First-principles data

Ti2CoPd (P4/mmm), Ta substituting for Ti, 1 in 16 by r²SCAN (remark: doubtful) → substitutional energy 0.53 eV
KNaCuAs (P2_1/m, No. 11), substitutional Zn on the Cu site, 1-in-8 replacement by HSE06 (remark: doubtful: it includes the strain energy of another functional's geometry) → substitutional energy 0.86 eV
YB6 (Pm-3m), F substituting for B, 1 in 24 by LDA (remark: doubtful: it includes the strain energy of another functional's geometry) → substitutional energy -0.57 eV
LiNO3 (C2/c), F substituting for O, 1 in 18 by PBEsol (remark: doubtful: it relaxed to a cell whose proportions differ from the given one's by over 8%) → substitutional energy 0.21 eV
YIrSi3 (I4mm, No. 107), substitutional Ge on the Si site (5-fold site), 1-in-15 replacement by PBEsol → substitutional energy 0.34 eV
barium hafnium sulfide (Cmmm, No. 65), substitutional vanadium on the Hf site, 1-in-6 replacement by PBEsol → substitutional energy 2.79 eV
Mg3ZrIr4 (P4/mmm), Pt substituting for Ir, 1 in 16 by r2SCAN+SOC (remark: doubtful: it includes the strain energy of another functional's geometry) → substitutional energy -0.94 eV
Al6Ge5 (R-3c, No. 167), substitutional Au on the Ge site (6-fold site), 1-in-20 replacement by rMS-RPBEl (remark: doubtful: it includes the strain energy of another functional's geometry) → substitutional energy -0.27 eV
Hf5ZrC3N3 (P3m1, No. 156), substitutional Ti on the Hf site (site 3 of 5), 1-in-15 replacement by mBEEF (remark: doubtful: it includes the strain energy of another functional's geometry) → substitutional energy 0.39 eV
VPd2Cu (Fmmm, No. 69), substitutional Nb on the vanadium site, 1-in-8 replacement by r²SCAN → substitutional energy -0.26 eV
Ti6N (C2/m, No. 12), substitutional W on the Ti site, 1-in-24 replacement by TM (remark: doubtful: it includes the strain energy of another functional's geometry) → substitutional energy 0.74 eV
Sc2Zr2BiAs (I4mm, No. 107), substitutional Pb on the Bi site, 1-in-5 replacement by PBEsol → substitutional energy 0.48 eV
Cu3Au-type Ni3Sn, substitutional Y on the Sn site, 1-in-8 replacement by r²SCAN → substitutional energy 0.06 eV
RuAl2 (Fddd), Cd substituting for Ru, 1 in 8 by r²SCAN → substitutional energy 4.67 eV
In5AlSb6 (P3m1, No. 156), substitutional Te on the Sb site (site 4 of 6), 1-in-18 replacement by r2SCAN+SOC (remark: doubtful: it includes the strain energy of another functional's geometry) → substitutional energy 0.28 eV
MoNi2Si3 (Pmc21), V substituting for Mo, 1 in 4 by r2SCAN+rVV10 → substitutional energy 0.13 eV